First-principles data

Compound  Symmetry  Case  Functional  Remark  Result
LaPd₂Ga  Pnma  r2SCAN structure, axes c < b < a  LAK + Boltzmann transport with a constant mean free path  the same calculation in r2SCAN missed its lab check; a component's sign depends on the scattering that is assumed  ordinary weak-field Hall coefficient at 295 K (negative if electron-like) (field along a) 4.76 ×10⁻¹⁰ m³/C; ordinary weak-field Hall coefficient at 295 K (negative if electron-like) (field along b) 0.150 ×10⁻¹⁰ m³/C; ordinary weak-field Hall coefficient at 295 K (negative if electron-like) (field along c) 1.32 ×10⁻¹⁰ m³/C; ordinary weak-field Hall coefficient at 295 K (negative if electron-like) (averaged over directions) 2.08 ×10⁻¹⁰ m³/C
Ni3Sn-type lanthanum trialuminide  P6₃/mmc  r2SCAN structure  HSE06 + Boltzmann transport with a constant mean free path  the same calculation in r2SCAN missed its lab check; the mean Hall coefficient's sign depends on the scattering that is assumed; so anisotropic that a polycrystal's value can lie far from the mean  ordinary weak-field Hall coefficient at 295 K (negative if electron-like) (field along a) 2.06 ×10⁻¹⁰ m³/C; ordinary weak-field Hall coefficient at 295 K (negative if electron-like) (field along c) -8.41 ×10⁻¹⁰ m³/C; ordinary weak-field Hall coefficient at 295 K (negative if electron-like) (averaged over directions) -1.43 ×10⁻¹⁰ m³/C
Heusler ScCu2Ga  Fm-3m  r2SCAN structure  HSE06 + Boltzmann transport with a constant relaxation time  the same calculation in r2SCAN missed its lab check on Hall coefficients for a constant mean free path  ordinary weak-field Hall coefficient at 295 K (negative if electron-like) -0.087 ×10⁻¹⁰ m³/C
K2Ni12As7  P-6  r2SCAN structure  r²SCAN + Boltzmann transport with a constant mean free path  this method missed its lab check; the mean Hall coefficient's sign depends on the scattering that is assumed; the bands' parts of the mean Hall coefficient nearly cancel, so unequal scattering could change even its sign; so anisotropic that a polycrystal's value can lie far from the mean  ordinary weak-field Hall coefficient at 295 K (negative if electron-like) (field along a) -2.83 ×10⁻¹⁰ m³/C; ordinary weak-field Hall coefficient at 295 K (negative if electron-like) (field along c) 2.23 ×10⁻¹⁰ m³/C; ordinary weak-field Hall coefficient at 295 K (negative if electron-like) (averaged over directions) -1.14 ×10⁻¹⁰ m³/C
Pt₅SiSb  P4/mmm  r2SCAN structure  LAK + Boltzmann transport with a constant mean free path  the same calculation in r2SCAN missed its lab check  ordinary weak-field Hall coefficient at 295 K (negative if electron-like) (field along a) -4.33 ×10⁻¹⁰ m³/C; ordinary weak-field Hall coefficient at 295 K (negative if electron-like) (field along c) 1.45 ×10⁻¹⁰ m³/C; ordinary weak-field Hall coefficient at 295 K (negative if electron-like) (averaged over directions) -2.40 ×10⁻¹⁰ m³/C
Ba₂Pd₅Ge₄  Cmce  r2SCAN structure, axes c < a < b  PBEsol + Boltzmann transport with a constant mean free path  the same calculation in r2SCAN missed its lab check; so anisotropic that a polycrystal's value can lie far from the mean  ordinary weak-field Hall coefficient at 295 K (negative if electron-like) (field along a) -0.903 ×10⁻¹⁰ m³/C; ordinary weak-field Hall coefficient at 295 K (negative if electron-like) (field along b) 4.41 ×10⁻¹⁰ m³/C; ordinary weak-field Hall coefficient at 295 K (negative if electron-like) (field along c) 1.78 ×10⁻¹⁰ m³/C; ordinary weak-field Hall coefficient at 295 K (negative if electron-like) (averaged over directions) 1.76 ×10⁻¹⁰ m³/C
Lu₅Pb₃  P6₃/mcm  r2SCAN structure  PBEsol + Boltzmann transport with a constant relaxation time  the same calculation in r2SCAN missed its lab check on Hall coefficients for a constant mean free path  ordinary weak-field Hall coefficient at 295 K (negative if electron-like) (field along a) -22.3 ×10⁻¹⁰ m³/C; ordinary weak-field Hall coefficient at 295 K (negative if electron-like) (field along c) -10.3 ×10⁻¹⁰ m³/C; ordinary weak-field Hall coefficient at 295 K (negative if electron-like) (averaged over directions) -18.3 ×10⁻¹⁰ m³/C
Heusler ScNi₂Sn  Fm-3m  r2SCAN structure  PBEsol + Boltzmann transport with a constant mean free path  the same calculation in r2SCAN missed its lab check  ordinary weak-field Hall coefficient at 295 K (negative if electron-like) 1.20 ×10⁻¹⁰ m³/C